Computed values

rev-vdW-DF2 gives the saddle point for P migration into the Ir(111) surface (1.7 P atoms/nm², between its most stable site on the surface and that 2.15 to 4.3 Å deep) (remark: the saddle leads to a state with a displaced host atom) a vibrational frequency of P in the fixed host (lower of two modes across the path) of 290 cm⁻¹ and a vibrational frequency of P in the fixed host (higher of two modes across the path) of 515 cm⁻¹.